First-principles data

formula	symmetry	theory	density [g/cc]	cohesive energy of the solid [eV per atom]	total density of states (TDOS) at E<sub>F</sub> [per eV per atom]
MgCoP	Pnma, orthorhombic	DFT-r2SCAN	4.87	3.84	0.419